An O atom (bonded to 1 In and 2 Ga; 2.92 Å from the defect) at an O vacancy holding one H (charge +1; as H on metal; the missing O was bonded to 1 In and 3 Zn; nearest metals Zn at 1.8 Å, Zn at 2.0 Å, In at 2.2 Å, Zn at 2.6 Å and Ga at 3.3 Å) in amorphous InGaZnO4 was studied in r²SCAN (remark: such values missed their lab check; a learned potential made the glass), where its ¹⁷O QCC (C_Q) equals 4.95 MHz and its quadrupolar asymmetry parameter ηQ equals 0.24.
An O atom (in CO2; bonded to C, and to Si of the surface) of reacted CO2 (turned into C2H3O2 (with CH3 from the slab, on Si)) on amorphous SiO2 surface at a coverage of 4.1 Si-CH3 groups per nm² (θ = 0.69 nm⁻²) was studied in PBEsol ΔSCF on r2SCAN+rVV10 geometries (remark: its lab check passed, but had no case like this; one small patch, and a learned potential made the glass; other products may be lower), where its BE(O 1s) relative to E_vac of the surface prior to adsorption (single-line experimental calibration) equals 537.89 eV and its EB(O 1s) − EB(substrate O 1s) equals 0.59 eV.